Computed values

r²SCAN+rVV10 predicts that the band of the bend of OH bonded to Si (mixed with the Si-O stretch of OH bonded to Si; motion of the slab's own bonds; one mode per cell) at the reacting site after the step O-HfBr3* + H → O-HfBr2* + HBr (earlier: HfBr4 binds at O-H and loses Br as HBr) on (101) surface of α-cristobalite SiO₂ with 4.9 Q³ silanols/nm² (supercell cross-section 1.6 nm²) (remark: the product may have lower forms) has a share of the named motion in the band of 46 %.